{"compound": "gaseous MoH2(CH3)Cp(CO)2", "method": "ωB97X-D3(BJ)", "dipole moment μ [D]": 3.60}
{"compound": "adsorbate-free ZrN(100)", "system": "ordered monolayer of the phosphonic acid C18H39O3P (R-PO(OH)2 → RPO3H* + ½ H2, R = octadecyl)", "method": "rev-vdW-DF2", "remark": "not checked against measurements; a small difference, which magnifies errors", "energy change per molecule added on taking the packing density from 3.18 to 3.82 per nm² (negative if energy is released) [eV]": -5.8, "energy change per molecule added on taking the packing density from 3.82 to 4.77 per nm² (negative if energy is released) [eV]": -5.0}
{"compound": "dissociation step *CCHCHCHCCHCHC → *CHCHCCHCHC + *CHC on the (111) facet of Pt", "method": "harmonic transition-state theory on r2SCAN+rVV10//rev-vdW-DF2", "remark": "the same calculation in rev-vdW-DF2 missed its lab check on barriers", "log10(kf/s⁻¹) at 200 °C": -0.6, "log10(kf/s⁻¹) at 300 °C": 1.9, "log10(kf/s⁻¹) at 400 °C": 3.7, "base-10 logarithm of the per-site reverse rate constant in s⁻¹ at 300 °C and unit coverages": 5.9}
{"compound": "Al2O3 on (001)-oriented Si", "system": "O atom (bonded to 3 Al at 1.82 to 2.11 Å; 4.7 Å from the defect's centre; 6.7 Å into the amorphous Al2O3 from the interface) at an O vacancy (charge +2; 3.8 Å into the amorphous Al2O3 from the interface) in a stack", "method": "PBEsol ΔSCF on HSE06 geometries", "remark": "atoms' shifts narrowly missed their lab check; one small model of the interface; includes a wider rearrangement of the stack; an unsure alignment; a final state kept from drawing electrons into an empty level", "ΔBE (O 1s, same atom, with defect minus without) [eV]": 1.51, "O 1s initial-state shift referenced to the same atom without the defect [eV]": 1.69, "O 1s ΔBE, final-state part (with defect minus without, same atom) [eV]": -0.18}
{"compound": "In-Zn-O in the amorphous phase (In:Zn at. ratio 1:2)", "system": "O atom (bonded to 2 In and 2 Zn; 2.89 Å from the defect) at interstitial H (charge -1; as H on metal; nearest metals Zn at 1.8 Å, In at 2.0 Å, In at 2.1 Å, Zn at 2.9 Å and Zn at 2.9 Å)", "method": "HSE06 on r2SCAN geometries", "remark": "such values missed their lab check; a learned potential made the glass; usually not the lowest form at this charge; includes a lasting rearrangement of the glass", "¹⁷O quadrupole coupling constant (C_Q) [MHz]": -1.19}
{"compound": "ZB InP", "system": "Au_In, most stable geometry for each charge state", "method": "HSE06", "formation energy relative to the unstrained crystal at -1.5% hydrostatic volume strain, charge -1, Fermi energy at the valence band edge [meV]": -54, "formation energy relative to the unstrained crystal at +1.5% hydrostatic volume strain, charge -1, Fermi energy at the valence band edge [meV]": 51, "change in defect formation energy at -2% biaxial strain in the (001) plane, most favorable orientation, charge state -1, Fermi level at the VBM [meV]": -221, "change in defect formation energy at +2% biaxial strain in the (001) plane, most favorable orientation, charge state -1, Fermi level at the VBM [meV]": -198, "ΔE_form (-1% strain, uniaxial stress ∥ [110], q = -1, EF at VBM, most stable orientation) [meV]": -108, "ΔE_form (+1% strain, uniaxial stress ∥ [110], q = -1, EF at VBM, most stable orientation) [meV]": -50}
{"compound": "initially clean Si(111)-(2×2) adatom–rest-atom surface after adsorption of 7.8 Cl atoms per nm²", "system": "1.53 nm² surface cell", "method": "RPBE//r2SCAN+rVV10", "remark": "a rebuilt layer, which a real surface needn't reach; r2SCAN+rVV10 missed its lab check on level shifts", "E_vac(modified) − E_vac(unmodified), each relative to the potential deep in the slab [eV]": 0.81}
{"compound": "4H-SiC", "system": "nearest-neighbor Ti_Si–O_C pair, 4H polytype, charge +1, spin 1/2, on the hexagonal site of C and the quasi-cubic site of Si, about Cs symmetry, nucleus: Si with 4 C at 1.86 to 1.91 Å, 3.24 Å from the atom with the most spin", "method": "PBEsol on HSE06 geometries", "net spin within the atom's Voronoi cell [electrons]": 0.016}
{"compound": "β-Ga2O3", "space_group": "#12", "system": "nearest-neighbor Be_Ga–Al_Ga pair, charge 0, spin 1/2, on the Ga site with 4 O at a mean 1.84 Å and the Ga site with 6 O at a mean 2.00 Å, about C1 symmetry, nucleus: Al with 6 O at 1.88 to 2.00 Å, part of the defect, 4.68 Å from the atom with the most spin", "method": "DD-PBE0 on HSE06 geometries", "aluminum-27 nuclear quadrupole coupling eQV_zz/h [MHz]": 2.34, "net spin within the atom's Voronoi cell [electrons]": 0.000}
{"compound": "Al–P bond cleavage in AlCl2(H2O)-PH2 (a cluster model of AlP) by HCl in aqueous solution", "system": "1 M pre-complexed etchant, +3 explicit H2O, new metal-ligand bond forms first", "method": "ωB97M-V/C-PCM//B3LYP-D4", "remark": "this method missed its lab check; the metal has fewer neighbors than in many solids, so may react far more easily than its film; the metal may hold too few waters; ωB97M-V's barriers on metals are below measured ones", "effective activation Gibbs energy at 25 °C (maximum rise above the lowest preceding minimum, reactants included) [kJ mol⁻¹]": 54.3, "log10 k (Eyring, per bond, k in s⁻¹, 25 °C, 1 M preassociated etchant)": 3.3}
{"compound": "Pca2₁ ZrO2", "system": "(101) thin film, +3% biaxial misfit strain, collective polarization reversal with O²⁻ moving across the cation layers, via space group Pbcm", "method": "HSE06 on r2SCAN+rVV10 geometries", "remark": "not checked against measurements", "polarisation switching barrier [meV per formula unit]": 212.7}
{"compound": "pristine Ta(110)", "system": "O atom (in C4O4W; bonded to C, and to 3 Ta of the surface; one of 3 alike) of the adsorbed product of the step W(CO)5* → W(CO)4* + CO* (earlier: W(CO)6 dissociates at its bond to CO), 0.81 nm⁻² coverage", "method": "r2SCAN ΔSCF on r2SCAN+rVV10 geometries", "remark": "its lab check passed, but had no case like this; the product may have lower forms", "O 1s binding energy (referenced to the Fermi level, calibrated to one measured line) [eV]": 532.10}
{"compound": "shorted Hf0.5Zr0.5O2 FeCAP (Pca21 phase, (001) orientation) with RuAl(110) on both sides", "system": "8 cation planes thick, ordered alloy, CsCl-type RuAl strained to fit the film, abrupt single-domain model, polarization counted from cubic fluorite, with 1/2 O added for each outermost cation at its top interface, polarized toward the top interface, planes counted from the interface that the polarization points away from", "method": "r2SCAN+rVV10", "remark": "not checked against measurements", "cation–anion polar displacement along the film normal in cation plane 2 [Å]": 0.28, "cation–anion polar displacement along the film normal in cation plane 3 [Å]": 0.29, "cation–anion polar displacement along the film normal in cation plane 4 [Å]": 0.29, "cation–anion polar displacement along the film normal in cation plane 5 [Å]": 0.29, "cation–anion polar displacement along the film normal in cation plane 6 [Å]": 0.29, "cation–anion polar displacement along the film normal in cation plane 7 [Å]": 0.30}
{"compound": "Ge(111), with one H on each top Ge atom", "system": "etch step (*Ge)GeH2(OH) → *GeH + GeH(OH)(g) (GeH(OH) leaving), 1.25 nm² cell", "method": "r2SCAN+rVV10", "ΔZPE for the barrier (transition state minus initial state) [eV]": -0.08, "zero-point correction to the reaction energy to the separated products [eV]": -0.07}
{"compound": "Ta5N6", "space_group": "#193", "system": "Ca_Ta, lowest-energy inequivalent site", "method": "optB86b-vdW on r2SCAN geometries", "remark": "not checked against measurements", "solution energy of Ca relative to bulk Ca and bulk Ta [eV]": -0.68}
{"compound": "hexagonal GaN", "system": "W_Ga, charge +1, spin 1, about C3v symmetry, nucleus: W with 4 N at 1.98 to 2.03 Å, part of the defect and with the most spin", "method": "r2SCAN on HSE06 geometries", "net spin within the atom's Voronoi cell [electrons]": 1.410}
{"compound": "In-Zn-O in the amorphous phase (In:Zn at. ratio 5:1)", "system": "O atom (bonded to 3 In and 1 Zn; to 4 In without the defect; 2.80 Å from the defect) at an O vacancy (charge +2; the missing O was bonded to 1 In and 2 Zn; nearest metals In at 2.2 Å, Zn at 2.3 Å, Zn at 2.5 Å, In at 3.2 Å and In at 3.7 Å)", "method": "r2SCAN", "remark": "not checked against measurements; a learned potential made the glass; without the cell's charged background, about 0.2 eV higher per unit of positive charge; with the core hole its sign may differ", "initial-state contribution to the O 1s binding energy shift from the average over O atoms in the defect-free film [eV]": -0.21, "O 1s BE shift (initial state only, same atom, defective minus pristine) [eV]": -0.03}
{"compound": "bare W(110)", "system": "surface W atom (bonded to 10 W, and to O of the adsorbate; 0.1 Å above the adsorbate-free surface's top heavy atom) beside the adsorbed product of the step AlMe2(OiPr) → AlMe(OiPr)* + Me*, coverage 0.88 per nm²", "method": "r2SCAN ΔSCF on r2SCAN+rVV10 geometries", "remark": "its lab check passed, but had no case like this; the product may have lower forms", "W 4f7/2 binding energy (referenced to the Fermi level, calibrated to one measured line) [eV]": 31.45, "ΔBE(W 4f7/2) vs. the substrate peak [eV]": 0.06, "initial-state component of the W 4f7/2 binding energy shift with respect to the substrate line [eV]": 0.21, "final-state component of the W 4f7/2 CLS (referenced to the substrate line) [eV]": -0.15}
{"compound": "sandwich of m-phase HfO2(010) between tungsten (110) slabs (oxygen content raised by 5.6 atoms per nm²)", "system": "W atom (bonded to 1 C at 2.03 Å, 1 O at 2.55 Å and 9 W at 2.65 to 3.19 Å; bonded to the added C; in the electrode's outer plane) at C on O's site (1.5 Å outside the electrode's outer plane) in a stack", "method": "r2SCAN ΔSCF", "remark": "atoms' shifts narrowly missed their lab check; one small model of the interface", "ΔBE (W 4f, same atom, with defect minus without) [eV]": -0.23}
{"compound": "In-Ga-O in the amorphous phase (In:Ga at. ratio 1:1)", "system": "O atom (bonded to 2 In and 2 Ga; to 2 In and 1 Ga without the defect; 2.83 Å from the defect) at an O vacancy with one H 2.4 Å away (charge -1; as H on metal; the missing O was bonded to 1 In and 2 Ga; the metals nearest to the vacant site are Ga at 1.3 Å, In at 1.9 Å, Ga at 2.2 Å, Ga at 3.6 Å and In at 3.6 Å)", "method": "r2SCAN", "remark": "not checked against measurements; a learned potential made the glass; metals trap two of the electrons, and in HSE06 such forms are almost never as stable as charge +1; without the cell's charged background, about 0.2 eV higher per unit of positive charge; with the core hole its sign may differ", "initial-state contribution to the O 1s binding energy shift from the average over O atoms in the defect-free film [eV]": -0.43, "O 1s BE shift (initial state only, same atom, defective minus pristine) [eV]": -0.23}
{"compound": "surface-hydroxylated bixbyite-structured In2O3(111) bearing 3.4 bridge-bonded OH per nm²", "system": "Si atom (in C3H9Si; bonded to 3 C, and to O of the surface) of reacted SiMe3Cl (split into C3H9Si (on O) and Cl (on In)), 0.56 nm⁻² coverage", "method": "HSE06 ΔSCF on r2SCAN+rVV10 geometries", "remark": "not checked against measurements; other products may be lower", "Si 2p3/2 binding energy shift relative to Si bonded to 3 C and one Cl in gas-phase SiMe3Cl [eV]": -2.69}
{"compound": "BeSe", "space_group": "#216", "system": "tensile loading in the [100] direction, uniaxial stress state", "method": "PBEsol", "remark": "past the first instability in r2SCAN", "true tensile stress σ at ε = 30% [GPa]": 28.8, "true tensile stress σ at ε = 32.5% [GPa]": 30.4, "true tensile stress σ at ε = 35% [GPa]": 31.7, "true tensile stress σ at ε = 37.5% [GPa]": 32.8, "true tensile stress σ at ε = 40% [GPa]": 33.8, "true tensile stress σ at ε = 42.5% [GPa]": 34.5}
{"compound": "a-Si2N2O slab carrying 1.7 NH2, 3.4 OH and 3.4 NH per nm² of surface", "system": "etch step (*NH)2(*O)Si(OH) + H2O(g) → (*NH)(*O)Si(OH)2 + *NH2 (H2O breaking the Si-N back bond, with a neighbouring group of the surface as the proton's relay), Si site with initial bond lengths Si-O 1.62, 1.66 Å and Si-N 1.70, 1.73 Å, breaking the 1.73 Å bond, 1.18 nm² cell", "method": "r2SCAN+rVV10", "remark": "one patch of a glass that a learned potential made; one site of one small amorphous model; the surface is metastable, as it has a lower form", "E_HOMO − E_vac of the slab before reaction [eV]": -5.58, "lowest unoccupied orbital energy of the initial slab on the absolute vacuum scale [eV]": -1.14}
{"compound": "Pt(PF3)2 adsorbed on Si-terminated PtSi(011) (axes b < a < c) precovered with 10.1 Si per nm²", "system": "1.58 nm² cell", "method": "RPBE//rev-vdW-DF2", "remark": "the same calculation in rev-vdW-DF2 missed its lab check on clean surfaces", "energy of formation from Pt(s), HF(g), PH3(g) and H2(g) [eV]": -4.05, "adsorption energy difference from the bare surface (positive if weaker) [eV]": -0.25}